## 2H-AlN, sulfur–zinc defect pair (SN–ZnAl), charge +1, spin 1/2, about Cs symmetry, nucleus: Zn with 3 N at 1.91 to 2.14 Å and 1 S at 2.23 Å, part of the defect, 2.14 Å from the atom with the most spin
HSE06 results
remark: the isotropic part lacks core polarization
smallest-magnitude principal value of the ⁶⁷Zn hyperfine tensor: -33.0 MHz
⁶⁷Zn HFC tensor eigenvalue of intermediate magnitude: -58.5 MHz
zinc-67 hyperfine interaction along the principal axis of strongest coupling: -62.8 MHz

## GaInO$_4$Zn [P2/m], magnesium–tungsten defect pair (MgZn–WIn), Ga and Zn ordered in rows, charge +2, spin 1/2, on the In site with 6 O at a mean 2.19 Å, about C1 symmetry, nucleus: Zn with 4 O at 1.96 to 2.06 Å, 3.57 Å from the atom with the most spin
HSE06 results
remark: sensitive to the k-mesh; the isotropic part lacks core polarization
smallest-magnitude principal value of the ⁶⁷Zn hyperfine tensor: 3.94 MHz
⁶⁷Zn HFC tensor eigenvalue of intermediate magnitude: 3.98 MHz
zinc-67 hyperfine interaction along the principal axis of strongest coupling: 4.80 MHz

## B4 OZn, zinc-site chromium (CrZn), charge +1, spin 3/2, about Cs symmetry, nucleus: Zn with 4 O at 1.95 to 2.03 Å, 3.29 Å from the atom with the most spin, mean of 2 alike
HSE06 results
remark: the isotropic part lacks core polarization
smallest-magnitude principal value of the ⁶⁷Zn hyperfine tensor: 2.24 MHz
⁶⁷Zn HFC tensor eigenvalue of intermediate magnitude: 2.33 MHz
zinc-67 hyperfine interaction along the principal axis of strongest coupling: 2.87 MHz

## tetragonal rutile O$_2$Sn, zinc–zinc defect pair (ZnSn–ZnSn), charge -3, spin 1/2, about Cs symmetry, nucleus: Zn with 6 O at 2.05 to 2.21 Å, part of the defect, 2.21 Å from the atom with the most spin
HSE06 results
remark: the isotropic part lacks core polarization
smallest-magnitude principal value of the ⁶⁷Zn hyperfine tensor: -7.38 MHz
⁶⁷Zn HFC tensor eigenvalue of intermediate magnitude: -7.45 MHz
zinc-67 hyperfine interaction along the principal axis of strongest coupling: -8.38 MHz